DFT results

According to HSE06, an O monovacancy near the interface of Al2O3-capped, In-terminated InP(001) (0.7 Å into the amorphous Al2O3 from interface 2, the lower cation-terminated (001) face of InP against Al2O3, at a site bonded to 2 Al + 1 In) (remark: one site in one model; a metastable level; this method missed its lab check; includes rebonding) has a Franck–Condon (vertical) charge transition level, +1 → 0, above the InP valence band edge of 0.79 eV, a Franck-Condon shift in the final state of the +1 → 0 charge transition of 0.76 eV and a mass-weighted displacement ΔQ between charge states +1 and 0 of 4.4 amu^½ Å.